Calculated properties

CuInP2S6-type CuBiP2S6 monolayer, relaxed from a polar start, dipole pointing up / r2SCAN+rVV10 (remark: not checked against measurements) / distance between the top and bottom atomic planes: 3.45 Å / 2D polarization P_z (+z upward, normal to the layers): 2.49 pC/m / electrostatic potential step ΔV (upper minus lower vacuum): 0.281 V
reaction Si3H8* → SiH3SiHSiH3* + H* on Ni/Si-terminated NiSi(111) with 1.9 dmap (1-dimethylamino-2-propoxide) per nm² preadsorbed, 1.54 nm² cell, dmap: 1-dimethylamino-2-propoxide / r2SCAN+rVV10//rev-vdW-DF2 (remark: not checked against measurements; an adsorbed state may be short-lived; it may split as it lands; the layer rearranges into a lower form than its reference; the layer has a lower arrangement that the search missed) / reaction energy relative to isolated adsorbed species, without coadsorbate interactions: -1.48 eV
amorphous In-Zn mixed oxide with a molar In-to-Zn ratio of 1:5, O atom (bonded to 1 In and 3 Zn at 1.93 to 2.15 Å), defect-free, quenched sample 5 / HSE06 on r2SCAN geometries (remark: such values missed their lab check; a learned potential made the glass) / oxygen-17 quadrupolar coupling C_Q: -2.64 MHz
N_O near the a-HfO2/a-InGaZn4O7 interface, 0.5 Å into the amorphous InGaZn4O7 from interface 1 / hybrid DFT (HSE06) (remark: one site in one model; the glass itself may hold the carrier; the defect moves or rebonds away from this site; this method missed its lab check) / ε(+3/-1) − E_VBM, a-InGaZn4O7: 1.89 eV
Al(CH3CH(CH2)CH3)3 adsorbed on Al-terminated RuAl(100) precovered with 22.3 Ru per nm², 1.61 nm² cell / rev-vdW-DF2 (remark: this method missed its lab check on clean surfaces; a bond is so stretched that an adsorbate may be little more than its pieces; an adsorbed state may be short-lived; it may split as it lands; the search may have missed a lower arrangement of the layer) / energy of adsorption (negative = exothermic): -4.16 eV / change in adsorption energy relative to the clean surface (positive = weaker binding): -2.47 eV
hydroxyl-terminated α-Al2O3(0001) (15.3 μ-OH/nm²), band of the O-H stretch of hydrogen-bonded OH bonded to two Al (one mode per cell) at the reacting site after the step O-SiMe3* + Al2Me6 → O-Al2Me5* + SiMe4 (earlier: SiMe3(NMe2) binds at O-H and loses NMe2 as HNMe2), 1.4 nm² cell / rev-vdW-DF2 (remark: such values missed their lab check in r2SCAN+rVV10; the product may have lower forms) / harmonic normal-mode frequency: 3485 cm-1
Al_Zn-doped Zn2SnO4 (P4122) at 12.5% site fraction, 3.1×10²¹ Al/cm³, periodic array of neutral dopants, site beside 6 O, at the undoped r2SCAN lattice, no spin-orbit coupling / DFT (r2SCAN) (remark: not checked against measurements) / E_F relative to the CB edge: 1.851 eV
an intermediate of the gas-phase protolysis Ta(OH)2Br3 + H2O → Ta(OH)3Br2 + HBr, singlet, whose only reacting bonds are the old H-O and the new Ta-O / ωB97X-D3(BJ) / scissile Ta–Br bond distance: 3.67 Å / Ta–Br Mayer BO (bond cleaved in the reaction): 0.14 / scissile H–O bond distance: 1.02 Å / H–O Mayer BO (bond cleaved in the reaction): 0.80 / d(Ta–O) for the bond formed by the reaction: 2.21 Å / Ta–O Mayer BO (bond made in the reaction): 0.47
α-quartz silica, complex formed by Si-site Al and Si-site Sn (Al_Si–Sn_Si), net spin 1 μB at charge 0 and 0 μB at charge -1 / hybrid DFT (HSE06) (remark: the pair isn't bound at some charges) / configuration-coordinate difference ΔQ between the q = 0 and q = -1 equilibrium geometries: 2.66 amu^½ Å / maximum ionic displacement between the 0 and -1 charge states: 0.19 Å
AlN(000-1) surface with spectator H adatoms away from the reaction site, reaction C2H5* → C2H5(g) (desorption of a radical) at a surface N atom, H on three top atoms in four, a neighbouring N bears H, 1.00 nm² cell / r2SCAN+rVV10 (remark: not checked against measurements) / E_des: 3.49 eV
diamond cubic silicon (Fd-3m), complex formed by a substitutional Sb atom and a substitutional Te atom (Sb_Si–Te_Si), charge 0, spin 1/2, about C3v symmetry, nucleus: Si with 3 Si at 2.33 to 2.34 Å and 1 Te at 2.57 Å, with the most spin, mean of 3 alike / hybrid DFT (HSE06) (remark: the cell is far too small for this state; the isotropic part lacks core polarization) / ²⁹Si isotropic hyperfine coupling constant: -11.8 MHz / ²⁹Si dipolar hyperfine coupling T (A∥ = a_iso + 2T): -9.73 MHz
bare monoclinic-phase HfO2 (-111) substrate, F atom (in F4W; bonded to W, and to Hf of the surface; F-W 2.02 Å, F-surface Hf 2.17 Å) of the adsorbed product of the step WF5* → WF4* + F* (earlier: WF6 dissociates at its bond to F), coverage 0.76 per nm² / PBEsol ΔSCF on r2SCAN+rVV10 geometries (remark: not checked against measurements; the product may have lower forms) / chemical shift ΔE_b of the fluorine 1s binding energy relative to fluorine bonded to tungsten in WF6 vapour: -2.48 eV
bixbyite scandium oxide, complex formed by Sc-site Zr and a missing O atom (Zr_Sc–v_O), in its lowest form at each charge / hybrid DFT (HSE06) (remark: the supercell may bias an open shell's anisotropy; not checked against measurements) / algebraically smallest eigenvalue of P_ij, the elastic dipole tensor, in the 0 charge state (positive if the crystal expands): 0.7 eV / intermediate eigenvalue of the elastic dipole tensor in charge state 0 (positive for lattice expansion): 1.9 eV / P_1 in the 0 charge state (elastic dipole principal values ordered P_1 ≥ P_2 ≥ P_3, positive for dilatation of the crystal): 3.8 eV
β-silicon nitride, complex formed by Si-site Hf and interstitial O (Hf_Si–O_i), charge -1, spin 1/2, about C1 symmetry, nucleus: N with 2 Si at 1.70 to 1.78 Å and 1 Hf at 2.08 Å, 2.06 Å from the atom with the most spin / PBEsol on HSE06 geometries (remark: this charge is never the stable one) / isotropic hyperfine parameter A_iso of ¹⁴N: 10.4 MHz / ¹⁴N dipolar HFCC A_dip (A∥ = A_iso + 2A_dip): 23.6 MHz / quadrupolar coupling constant C_Q for nitrogen-14: 1.70 MHz / ∫(ρ↑ − ρ↓) dV over the atom's Voronoi cell: 0.442 electrons
pristine Al(111), surface Al atom (bonded to 9 Al, and to O and N of the adsorbate; 0.2 Å above the adsorbate-free surface's top heavy atom) beside intact adsorbed NO, coverage 0.91 per nm² / r2SCAN+rVV10 (remark: at best metastable, as a reacted form is lower) / lower end of the Al–Al bond-length range: 2.79 Å / maximum Al–Al bond length: 3.00 Å / aluminum–oxygen bond distance to the adsorbate: 1.77 Å / aluminum–nitrogen bond distance to the adsorbate: 2.07 Å
NaCl-type Zn0.67Mg0.33O with Be substituting 4.17% of the cations, stress-free, one quasi-random Zn30Mg16Be2O48 cell / r2SCAN+rVV10 (remark: this method missed its lab check) / energy above the wurtzite phase: 53.0 meV per formula unit
WC (P-6m2), Sc on W's site / DFT (r2SCAN) (remark: not checked against measurements; may not be converged with the cell's size) / solution energy of Sc relative to bulk Sc and bulk W: 1.74 eV
zincblende zinc selenide (F-43m), Se-site As (As_Se), charge -1 / hybrid DFT (HSE06) / radial distance R of the 4 nearest Zn atoms from As: 2.37 Å / force constant k of the As–Zn stretch (4 nearest Zn atoms): 6.9 eV/Å²
amorphous In-Ga mixed oxide with a molar In-to-Ga ratio of 3:1, O atom (bonded to 4 In; 3.45 Å from the defect) at an O vacancy (charge 0; the missing O was bonded to 3 In; nearest metals In at 1.6 Å, In at 2.2 Å, In at 2.6 Å, In at 2.8 Å and Ga at 3.0 Å) / DFT (r2SCAN) (remark: such values missed their lab check; a learned potential made the glass) / oxygen-17 quadrupolar coupling C_Q: -1.33 MHz / electric field gradient asymmetry parameter: 0.81
monoclinic HfO2(001) slab supported on non-crystalline SiO2, O vacancy (charge 0; 6.2 Å into the amorphous SiO2 from the interface; nearest its centre are Si at 1.4 Å, Si at 1.4 Å and O at 2.3 Å) in a stack / PBEsol on HSE06 geometries (remark: atoms' shifts narrowly missed their lab check; one small model of the interface) / initial-state Si 2p BE shift due to the defect for the atom with the higher of 2 distinct values 3.3 Å from its center: -0.02 eV / initial-state contribution to the defect-induced O 1s binding-energy shift of an atom 3.5 Å from the defect's center: 0.03 eV / initial-state contribution to the defect-induced Si 2p binding-energy shift of an atom 3.6 Å from the defect's center: 0.00 eV / initial-state contribution to the defect-induced O 1s binding-energy shift of an atom 3.7 Å from the defect's center: -0.02 eV / initial-state contribution to the defect-induced Si 2p binding-energy shift of an atom 3.7 Å from the defect's center: 0.06 eV / initial-state contribution to the defect-induced O 1s binding-energy shift of an atom 3.8 Å from the defect's center: 0.06 eV
zinc-blende InP (F-43m), S on P's site next to a vacancy of In, charge 0, spin 1, about Cs symmetry, nucleus: In with 4 P at 2.54 to 2.57 Å, 2.56 Å from the atom with the most spin, mean of 2 alike / hybrid DFT (HSE06) (remark: the ground state is unsure) / ∫(ρ↑ − ρ↓) dV over the atom's Voronoi cell: 0.003 electrons / s-orbital spin population in the atom's PAW sphere: -0.004 electrons / integrated p spin density inside the atomic PAW sphere: -0.006 electrons / atomic d spin population ρ_d (PAW sphere): 0.009 electrons
V_O defect in the interface region of a-HfO2 on a-In2O3, 5.4 Å into the amorphous HfO2 from interface 1, at a site bonded to 2 Hf / hybrid DFT (HSE06) (remark: one site in one model; a nearby site is lower; a lower state of another sort isn't counted; not converged with the cell's size; a lower structure may be missing; this method missed its lab check) / disproportionation energy U_eff for 2 D^q → D^(q+1) + D^(q−1), q = +1: -0.71 eV
non-crystalline In–Ga–Zn oxide with [In]:[Ga]:[Zn] = 1:3:6, Zn atom (bonded to 4 O; 3.18 Å from the defect) at an O vacancy (charge +2; the missing O was bonded to 1 Ga and 3 Zn; nearest metals Zn at 2.3 Å, Zn at 2.5 Å, Zn at 2.6 Å, Ga at 2.8 Å and Zn at 3.2 Å) / LAK on r2SCAN geometries (remark: such values missed their lab check; a learned potential made the glass; includes a lasting rearrangement of the glass; the sign means little, as η is near 1) / QCC C_Q for Zn-67: 23.2 MHz
zincblende gallium phosphide (F-43m), Ga-site Ti (Ti_Ga), net spin 1 μB at charge 0 and 2 μB at charge -1 / DFT (r2SCAN) (remark: such values missed their lab check) / Franck–Condon shift d_FC in charge state 0, from the geometry of charge state -1: 0.08 eV / mean number of phonons emitted (Huang–Rhys factor) on relaxing in charge state 0 from the charge -1 geometry: 3.0 / effective phonon energy at charge 0, 0/-1 configuration coordinate: 23 meV / Franck–Condon shift d_FC in charge state -1, from the geometry of charge state 0: 0.08 eV / mean number of phonons emitted (Huang–Rhys factor) on relaxing in charge state -1 from the charge 0 geometry: 3.0 / effective phonon energy at charge -1, 0/-1 configuration coordinate: 23 meV